Simulation summary

According to SevenNet-l3i5 (machine-learned potential), HgCdSSe [Cm] has a ΔEf of -0.40 eV per atom.
According to DFT (PBEsol), LaGaO3 [Pm-3m] has a ΔEf of -2.76 eV per atom.
At the rev-vdW-DF2 level, Hf2NbSe3Te3 [P3m1] shows a ΔEf of -0.90 eV per atom.
At the r2SCAN meta-GGA level, MoWSi2C4 [P3m1] shows a ΔEf of 0.13 eV per atom.
At the AM05 level, Ag7Cu [Cmmm] (remark: doubtful: it includes the strain energy of another functional's geometry) shows a ΔEf of 0.04 eV per atom.
According to r2SCAN meta-GGA, ZrIr3B [Pm-3m] (remark: doubtful: it includes the strain energy of another functional's geometry) has a ΔEf of -0.63 eV per atom.
At the DFT (PBEsol) level, BaYSi4 [P6/mmm] shows a ΔEf of -0.53 eV per atom.
At the r2SCAN meta-GGA level, ZrSi3C4 [Amm2] shows a ΔEf of -0.12 eV per atom.
At the MACE-MPA-0 (machine-learned potential) level, Nb3Mo2WC2N4 [Cm] shows a ΔEf of -0.49 eV per atom.
At the DFT-LDA level, RuCo2CuAl4 [R-3m] shows a ΔEf of -0.53 eV per atom.
According to HSE06 hybrid DFT, In6N3P2As [Pmm2] (remark: doubtful: it includes the strain energy of another functional's geometry) has a ΔEf of 0.29 eV per atom.
According to WC, Sr2Pd4ZnGe3 [P-4m2] (remark: doubtful: it includes the strain energy of another functional's geometry) has a ΔEf of -0.71 eV per atom.
At the DFT (PBEsol) level, Cu8Ru [I4/mmm] shows a ΔEf of 0.14 eV per atom.
At the DFT (PBEsol) level, EuMg5 [C2/m] shows a ΔEf of -0.01 eV per atom.
At the r2SCAN meta-GGA level, RuFe3Al4 [P4/mmm] (remark: doubtful: it relaxed to a cell whose proportions differ from the given one's by over 8%) shows a ΔEf of -0.33 eV per atom.
According to HSE06 hybrid DFT, Pb2ZnTe3 [Immm] (remark: doubtful: it includes the strain energy of another functional's geometry) has a ΔEf of -0.36 eV per atom.